Calculated properties

When orthorhombic ordered Ta0.5Nb0.5Al3 (space group Cmmm) is calculated with WC (remark: doubtful: it includes the strain energy of another functional's geometry), the mixing enthalpy with respect to I4/mmm TaAl3 and I4/mmm NbAl3 is -0.990 meV per atom.